Q: What does B2GP-PLYP-D3(BJ)//ωB97X-D3(BJ) give for the dissociative attachment process e + IrBr$_3$ → Br + IrBr$_2$⁻ in the gas phase (remark: not checked against measurements)?
A: The E$_{th}$ (thermochemical, 0 K) is -0.98 eV.

Task: estimate the ωB97M-V//ωB97X-D3(BJ) result for electron-impact dissociative attachment of HfO$_2$ gas forming HfO and O⁻ (remark: not checked against measurements).
Answer: E$_{th}$ (thermochemical, 0 K) 3.81 eV

Q: What does PBE0-D3(BJ)//ωB97X-D3(BJ) give for the gas-phase dissociative electron attachment e⁻ + Si(vinyl)Cl2 → Si(vinyl)Cl⁻ + Cl (remark: not checked against measurements)?
A: The E$_{th}$ (thermochemical, 0 K) is 2.15 eV.

Q: What does ωB97M-V//ωB97X-D3(BJ) give for the gas-phase dissociative electron attachment e⁻ + Sn(nBu)Cl3 → Sn(nBu)Cl2⁻ + Cl (remark: not checked against measurements)?
A: The E$_{th}$ (thermochemical, 0 K) is 0.70 eV.

Task: estimate the r²SCAN-D4//ωB97X-D3(BJ) result for the LaO⁺ + F + 2e⁻ channel in electron ionization of gaseous LaOF (remark: not checked against measurements).
Answer: E$_{th}$ (thermochemical, 0 K) 11.42 eV

Q: What does r²SCAN-D4//ωB97X-D3(BJ) give for the gas-phase ion-pair formation e⁻ + InH(NEtMe) → InH⁻ + NEtMe⁺ (rearranged) + e⁻ (remark: not checked against measurements)?
A: The E$_{th}$ (thermochemical, 0 K) is 6.01 eV.

Q: What does B2GP-PLYP-D3(BJ)//ωB97X-D3(BJ) give for the gas-phase dissociative electron attachment e⁻ + GeMe3(NHtBu) → GeMe3⁻ + NHtBu (remark: not checked against measurements)?
A: The E$_{th}$ (thermochemical, 0 K) is 2.40 eV.

Task: estimate the CCSD(T)//ωB97X-D3(BJ) result for the dissociative attachment process e + NbOBr$_2$ → Br + NbOBr⁻ in the gas phase (remark: not checked against measurements; some of this molecule's thresholds have a large triples correction).
Answer: E$_{th}$ (thermochemical, 0 K) 2.45 eV

Q: What does r²SCAN-D4//ωB97X-D3(BJ) give for the gas-phase dissociative ionization e⁻ + Y(iPr-fmd)2 → Y(iPr-fmd)⁺ + iPr-fmd + 2 e⁻ (iPr-fmd: N,N'-diisopropylformamidinato) (remark: not checked against measurements)?
A: The E$_{th}$ (thermochemical, 0 K) is 9.41 eV.

Task: estimate the r²SCAN-D4//ωB97X-D3(BJ) result for the gas-phase dissociative ionization e⁻ + InMe2(PH3) → InMe(PH3)⁺ + CH3 + 2 e⁻ (remark: not checked against measurements).
Answer: E$_{th}$ (thermochemical, 0 K) 7.83 eV

Task: estimate the B2GP-PLYP-D3(BJ)//ωB97X-D3(BJ) result for the gas-phase dissociative electron attachment e⁻ + SiI(NMe2) → Si(NMe2)⁻ + I (remark: not checked against measurements; a ground state's spin is unsure).
Answer: E$_{th}$ (thermochemical, 0 K) 2.94 eV

Q: What does ωB97M-V//ωB97X-D3(BJ) give for FeI(CO)⁻ formation from gaseous FeI(CO)$_2$ by electron-induced dipolar dissociation with loss of CO⁺ (remark: not checked against measurements; unsure, as CCSD(T) disagrees; spin-contaminated)?
A: The E$_{th}$ (thermochemical, 0 K) is 13.50 eV.

Q: What does CCSD(T)//ωB97X-D3(BJ) give for the gas-phase dissociative ionization e⁻ + SiH2(OEt)2 → SiH(OEt)2 + H⁺ + 2 e⁻ (remark: not checked against measurements)?
A: The E$_{th}$ (thermochemical, 0 K) is 17.67 eV.

Task: estimate the PBE0-D3(BJ)//ωB97X-D3(BJ) result for the gas-phase ion-pair formation e⁻ + RuCpEt(CO) → RuEt(CO)⁺ (rearranged) + Cp⁻ + e⁻ (remark: not checked against measurements; a ground state's spin is unsure).
Answer: E$_{th}$ (thermochemical, 0 K) 9.31 eV

Task: estimate the B2GP-PLYP-D3(BJ)//ωB97X-D3(BJ) result for the gas-phase dissociative ionization e⁻ + SnH2Br2 → SnH2Br + Br⁺ + 2 e⁻ (remark: not checked against measurements).
Answer: E$_{th}$ (thermochemical, 0 K) 14.98 eV

Q: What does r²SCAN-D4//ωB97X-D3(BJ) give for the gas-phase dissociative ionization e⁻ + SiH3(iBu) → SiH2(iBu) + H⁺ + 2 e⁻ (remark: not checked against measurements)?
A: The E$_{th}$ (thermochemical, 0 K) is 17.32 eV.

Task: estimate the ωB97M-V//ωB97X-D3(BJ) result for neutral loss of SiH$_3$ on electron ionization of gaseous Ta(SiH$_3$)Cl$_4$ (products: TaCl$_4$⁺ + SiH$_3$ + 2 e⁻) (remark: not checked against measurements).
Answer: E$_{th}$ (thermochemical, 0 K) 9.11 eV

Q: What does CCSD(T)//ωB97X-D3(BJ) give for the gas-phase dissociative ionization e⁻ + CF3CF=CHF → CF3CFCH⁺ (rearranged) + F + 2 e⁻ (parent molecule: (Z)-1,2,3,3,3-pentafluoropropene)?
A: The E$_{th}$ (thermochemical, 0 K) is 13.15 eV.

Task: estimate the r²SCAN-D4//ωB97X-D3(BJ) result for the WH⁺ + H + 2e⁻ channel in electron ionization of gaseous WH$_2$ (remark: not checked against measurements).
Answer: E$_{th}$ (thermochemical, 0 K) 11.04 eV

Task: estimate the PBE0-D3(BJ)//ωB97X-D3(BJ) result for the gas-phase dissociative ionization e⁻ + AlMe2(NH2) → AlMe2 + NH2⁺ + 2 e⁻ (remark: not checked against measurements).
Answer: E$_{th}$ (thermochemical, 0 K) 15.57 eV

Task: estimate the r²SCAN-D4//ωB97X-D3(BJ) result for the gas-phase ion-pair formation e⁻ + AlMe2(CH2Ph) → AlMe2⁺ + CH2Ph⁻ + e⁻ (remark: not checked against measurements).
Answer: E$_{th}$ (thermochemical, 0 K) 8.24 eV

Q: What does r²SCAN-D4//ωB97X-D3(BJ) give for the gas-phase ion-pair formation e⁻ + ZnMe(SiCl3) → ZnMe⁺ + SiCl3⁻ + e⁻ (remark: not checked against measurements)?
A: The E$_{th}$ (thermochemical, 0 K) is 7.65 eV.

Q: What does r²SCAN-D4//ωB97X-D3(BJ) give for the gas-phase dissociative electron attachment e⁻ + VO(OiPr)3 → V(OiPr)3 + O⁻ (remark: not checked against measurements)?
A: The E$_{th}$ (thermochemical, 0 K) is 5.36 eV.

Task: estimate the CCSD(T)//ωB97X-D3(BJ) result for the gas-phase dissociative ionization e⁻ + Nb(NtBu)H2 → Nb(NtBu)H + H⁺ + 2 e⁻ (remark: not checked against measurements; some of this molecule's thresholds have a large triples correction).
Answer: E$_{th}$ (thermochemical, 0 K) 16.62 eV

Task: estimate the B2GP-PLYP-D3(BJ)//ωB97X-D3(BJ) result for the gas-phase ion-pair formation e⁻ + Ti(NMe2)2(OH)2 → Ti(NMe2)2(OH)⁺ + OH⁻ + e⁻ (remark: not checked against measurements).
Answer: E$_{th}$ (thermochemical, 0 K) 8.98 eV

Q: What does CCSD(T)//ωB97X-D3(BJ) give for the gas-phase ion-pair formation e⁻ + SiH3(nPr) → SiH2(nPr)⁺ + H⁻ + e⁻ (remark: not checked against measurements)?
A: The E$_{th}$ (thermochemical, 0 K) is 10.16 eV.

Q: What does PBE0-D3(BJ)//ωB97X-D3(BJ) give for the reaction RuCl3Br(g) + e⁻ → RuCl2Br⁺(g) + Cl⁻(g) + e⁻ (remark: not checked against measurements; a ground state's spin is unsure)?
A: The E$_{th}$ (thermochemical, 0 K) is 8.26 eV.

Q: What does PBE0-D3(BJ)//ωB97X-D3(BJ) give for the gas-phase dissociative electron attachment e⁻ + MeCN → CH2CN⁻ + H (parent molecule: acetonitrile) (remark: not checked against measurements)?
A: The E$_{th}$ (thermochemical, 0 K) is 2.45 eV.

Task: estimate the PBE0-D3(BJ)//ωB97X-D3(BJ) result for the gas-phase dissociative electron attachment e⁻ + TaCl4(NEt2) → TaCl4 + NEt2⁻ (remark: not checked against measurements).
Answer: E$_{th}$ (thermochemical, 0 K) 2.64 eV

Q: What does CCSD(T)//ωB97X-D3(BJ) give for the gas-phase dissociative electron attachment e⁻ + AsOCl → AsCl⁻ + O (remark: not checked against measurements)?
A: The E$_{th}$ (thermochemical, 0 K) is 3.95 eV.

Task: estimate the PBE0-D3(BJ)//ωB97X-D3(BJ) result for the gas-phase dissociative electron attachment e⁻ + Si(NH2)(NMe2)3 → Si(NMe2)3⁻ + NH2 (remark: not checked against measurements).
Answer: E$_{th}$ (thermochemical, 0 K) 3.64 eV

Q: What does r²SCAN-D4//ωB97X-D3(BJ) give for the gas-phase ion-pair formation e⁻ + SnMe4 → SnMe3⁺ + CH3⁻ + e⁻ (remark: not checked against measurements)?
A: The E$_{th}$ (thermochemical, 0 K) is 9.23 eV.